Calculated properties

Formula & Space group & System & Functional & Result & lab value \\
\hline
Ag2BaNb2O7 & I4/mmm & - & DFT (r2SCAN) & density ρ 6.346 g/cm³; mean NN distance 2.108 Å; unit-cell parameter a 4.005 Å; cell parameter along the c axis 21.23 Å; mean bond length between the Ag site and its 4 nearest neighbours 2.378 Å & - \\
triclinic C$_5$H$_{12}$Cl$_2$N$_4$OZn & P$\bar{1}$ & at 3 gigapascals & mTASK & CBM effective mass 3.78 m₀ & - \\
hexagonal Mn$_3$Ge & P6$_3$/mmc & - & HISS & total magnetic moment per atom 2.6 μB/atom & Mn3Ge (D0_22, I4/mmm): saturation moment per atom = 0.23 μB (298 K, composition Mn3.4Ge) \\
monoclinic PdFeSe$_4$ & C2/m & ↑↑ spin arrangement & hybrid DFT (HSE06) & calculated E$_{gap}$ 0.0 eV & - \\